RPBE predicts that an O vacancy near the interface of amorphous SiO2 on amorphous InGaZnO4 (model 2) (0.5 Å into the amorphous InGaZnO4 from interface 2, total charge 0, reaction: among the atoms of the O vacancy + H2, a step that breaks In-Si, Zn-O and H-H and forms In-O, In-O, In-O, In-H, Zn-O, Zn-O and Si-H) (remark: one path at one site in one model; not checked against measurements) has a reaction energy (final less initial state) of -0.89 eV.

r2SCAN+rVV10 gives regular Si-Si bond near the SiO₂/Si(001) interface (0.2 Å into the amorphous SiO2 from interface 2, total charge 0, reaction: Si-Si + HCl → Si-Cl + H-Si) (remark: one path at one site in one model; an end point may not be fully relaxed; the path dips below its end; not checked against measurements) a reaction energy (final less initial state) of 1.77 eV.

DFT-r2SCAN predicts that missing O atom near the interface of amorphous Al₂O₃ with amorphous InGaZn₄O₇ (0.4 Å into the amorphous Al2O3 from interface 2, total charge +2, reaction: H in the O vacancy + H on a nearby anion → the vacancy + H2) (remark: one path at one site in one model; an end point may not be fully relaxed; not checked against measurements) has a reaction energy (final less initial state) of 0.75 eV.

LC-ωPBE predicts that Si DB with N_2O backbonding near the Si₂N₂O/Si(001) interface (3.5 Å into the amorphous Si2N2O from interface 1, total charge 0, reaction: Si• + HCl → Si-Cl + H) (remark: one path at one site in one model; an end point may not be fully relaxed; the path dips below its start; the products have a lower arrangement; not checked against measurements) has a reaction energy (final less initial state) of 0.02 eV.

DFT-HSE06 predicts that a Si dangling bond (back-bonded to two Ge and one O) near the HfO₂/SiO₂/Si₀.₇₅Ge₀.₂₅(001) interface with Si₀.₇₅Ge₀.₂₅ strained to Si (0.4 Å into the Si0.75Ge0.25 from interface 4, the lower (001) face of Si0.75Ge0.25 against SiO2, total charge 0, reaction: among the atoms of Si-H + HCl, a step that breaks Si-H, O-H and Hf-Cl and forms Si-Cl and H-H) (remark: one path at one site in one model; the products have a lower arrangement; not checked against measurements) has a reaction energy (final less initial state) of 1.20 eV.

DFT-HSE06 predicts that a regular O atom near the interface of amorphous HfO2 on amorphous InGaZnO4 (2.0 Å into the amorphous InGaZnO4 from interface 2, total charge +1, reaction: O-H → H on another O, sought towards the channel's middle) (remark: one path at one site in one model; may include a change elsewhere in the stack; not checked against measurements) has a reaction energy (final less initial state) of -0.49 eV.

HISS predicts that a threefold-coordinated C atom (Si_3≡C•) near the interface of SiO₂ on polar 4H-SiC faces (0.8 Å into the 4H-SiC from interface 2, the C face, (000-1), of 4H-SiC against SiO2, total charge 0, reaction: among the atoms of C• + HCl, a step that breaks Cl-H and forms Si-Cl and O-H) (remark: one path at one site in one model; not checked against measurements) has a reaction energy (final less initial state) of 1.31 eV.

r2SCAN+rVV10 gives an S vacancy in the near-interface region of amorphous SiO₂ on a single MoS₂ layer (1.5 Å into the monolayer MoS2 from interface 1, total charge 0, reaction: the S vacancy + H2 → 2 H on its cations) (remark: one path at one site in one model; not checked against measurements) a reaction energy (final less initial state) of -0.17 eV.

HISS gives host O atom near the interface of a-Al₂O₃ on a-InGaZnO₄ (3.9 Å into the amorphous InGaZnO4 from interface 2, total charge +1, reaction: O-H → H on another O, sought towards the channel's middle) (remark: one path at one site in one model; may include a change elsewhere in the stack; the reactants have a lower arrangement; the products have a lower arrangement; not checked against measurements) a reaction energy (final less initial state) of -0.58 eV.

HISS gives an N dangling bond (backed by two Si) near the interface of nitrided SiO2 on Si0.75Ge0.25(110) strained to Si (0.3 Å into the amorphous SiO2 from interface 2, total charge +1, reaction: N-H + H in a bond of the channel → bare N + H2) (remark: one path at one site in one model; the atom ends bonded to another, not bare; not checked against measurements) a reaction energy (final less initial state) of 0.70 eV.

DFT-HSE06 gives Si dangling bond with two Si and one O back bonds near the interface of Si(001) with a HfO₂/SiO₂ stack (0.6 Å into the Si from interface 1, the upper (001) face of Si against SiO2, total charge 0, reaction: Si• + H2S → Si-SH + H) (remark: one path at one site in one model; the released atom ends up bonded, not free; not checked against measurements) a reaction energy (final less initial state) of -1.01 eV.

DFT-HSE06 predicts that O vacancy close to the Si(001)/Si₄O₅N₂ interface (1.9 Å into the amorphous Si4O5N2 from interface 1, total charge 0, reaction: among the atoms of Si-Si + H2O, a step that breaks Si-Si and O-H and forms Si-H and Si-H) (remark: one path at one site in one model; not checked against measurements) has a reaction energy (final less initial state) of 0.29 eV.

DFT-r2SCAN gives a threefold-coordinated Si atom with one dangling bond and three Si neighbours, near the interface between Al₂O₃ and Si(001) (0.9 Å into the Si from interface 1, the upper (001) face of Si against Al2O3, total charge 0, reaction: Si• + HF → Si-F + H) (remark: one path at one site in one model; the start was held apart, and is no minimum; the released atom ends up bonded, not free; the path dips below its start; not checked against measurements) a reaction energy (final less initial state) of 0.08 eV.

DFT-r2SCAN gives a threefold-coordinated N with a dangling bond (bonded to two Si and one Ga) near Si₃N₄/GaN interfaces on polar GaN faces (1.3 Å into the amorphous Si3N4 from interface 1, the Ga face, (0001), of GaN against Si3N4, total charge 0, reaction: N-H + H′2 → N-H′ + HH′) (remark: one path at one site in one model; an end point may not be fully relaxed; the path dips below its end; not checked against measurements) a reaction energy (final less initial state) of 0.00 eV.

RPBE predicts that Si dangling bond back-bonded to two Si and one O near the HfO₂/Si(001) interface (0.6 Å into the Si from interface 2, the lower (001) face of Si against HfO2, total charge 0, reaction: Si-H + H′2 → Si-H′ + HH′) (remark: one path at one site in one model; the reactants have a lower arrangement; the products have a lower arrangement; the same calculation in HSE06 missed its lab check) has a reaction energy (final less initial state) of 0.45 eV.

RPBE gives an N dangling bond (backed by two Al and one Ga) near the interface of Si3N4 on the polar faces of Al0.25Ga0.75N (0.8 Å into the Al0.25Ga0.75N from interface 2, the N face, (000-1), of Al0.25Ga0.75N against Si3N4, total charge 0, reaction: N-H + H′2 → N-H′ + HH′) (remark: one path at one site in one model; an end point may not be fully relaxed; the path dips below its end; not checked against measurements) a reaction energy (final less initial state) of 0.00 eV.